According to r2SCAN, an O atom (bonded to 1 In, 2 Ga and 1 Zn; 3.20 Å from the defect) at an O vacancy holding one H (charge -1; as H on metal; the missing O was bonded to 1 In, 1 Ga and 1 Zn; nearest metals Ga at 1.7 Å, Zn at 1.7 Å, In at 2.4 Å, Ga at 2.6 Å and In at 2.9 Å) in amorphous InGaZnO4 (remark: not checked against measurements; a learned potential made the glass; it may ionize in a larger cell; metals trap two of the electrons, and in HSE06 such forms are almost never as stable as charge +1; without the cell's charged background, about 0.2 eV higher per unit of positive charge; with the core hole its sign may differ) has an initial-state ΔBE(O 1s) vs. the O mean in the defect-free film of -0.35 eV and an initial-state contribution to the O 1s binding energy shift, referenced to the same atom with no defect present of -0.29 eV. At the r2SCAN level, an O atom (bonded to 1 In and 2 Zn; to 1 In and 3 Zn without the defect; 2.26 Å from the defect) at an O vacancy holding one H (charge +1; as H on metal; the missing O was bonded to 1 In and 3 Zn; nearest metals Zn at 2.1 Å, Zn at 2.2 Å, Zn at 2.4 Å, In at 2.4 Å and Zn at 3.1 Å) in amorphous indium-zinc oxide (1:5 In:Zn) (remark: not checked against measurements; a learned potential made the glass; without the cell's charged background, about 0.2 eV higher per unit of positive charge; with the core hole its sign may differ) shows an initial-state ΔBE(O 1s) vs. the O mean in the defect-free film of 0.01 eV and an initial-state contribution to the O 1s binding energy shift, referenced to the same atom with no defect present of 0.05 eV. At the r2SCAN level, an O atom (bonded to 2 Ga and 1 Zn; 3.32 Å from the defect) at an O vacancy (charge 0; the missing O was bonded to 2 Ga and 1 Zn; nearest metals Zn at 1.3 Å, Ga at 1.6 Å, Ga at 2.8 Å, Ga at 3.2 Å and Ga at 3.5 Å) in amorphous Ga-Zn oxide (Ga:Zn = 2:1) (remark: not checked against measurements; a learned potential made the glass; includes a lasting rearrangement of the glass; with the core hole its sign may differ) shows an initial-state ΔBE(O 1s) vs. the O mean in the defect-free film of 0.08 eV and an initial-state contribution to the O 1s binding energy shift, referenced to the same atom with no defect present of 0.01 eV. According to r2SCAN, an O atom (bonded to 2 Ga and 1 Zn; 2.60 Å from the defect) at interstitial H (charge +1; as a hydroxyl; nearest metals Ga at 2.4 Å, Zn at 2.6 Å, Ga at 2.6 Å, Zn at 3.1 Å and Ga at 3.1 Å) in amorphous gallium-zinc oxide (5:1 Ga:Zn) (remark: not checked against measurements; a learned potential made the glass; includes a lasting rearrangement of the glass; without the cell's charged background, about 0.2 eV higher per unit of positive charge; with the core hole its sign may differ) has an initial-state ΔBE(O 1s) vs. the O mean in the defect-free film of -0.33 eV and an initial-state contribution to the O 1s binding energy shift, referenced to the same atom with no defect present of 0.31 eV.